Mo, (110) face, 4.5 Å thick layer / r2SCAN / electronic density of states near the Fermi level (within about 0.2 eV): 0.977 states/eV per atom
tetragonal AlCoRhTi (P4mm, #99), (110) face, 4.2 Å thick layer / PBEsol / electronic density of states near the Fermi level (within about 0.2 eV): 0.774 states/eV per atom
ZnSiCS (R3m), sheet, 3 layers / PBE+D3(BJ) / electronic density of states near the Fermi level (within about 0.2 eV): 0.225 states/eV per atom
hexagonal PW (P-6m2, #187), (11-20) face, 6.4 Å thick layer / PBEsol / electronic density of states near the Fermi level (within about 0.2 eV): 0.592 states/eV per atom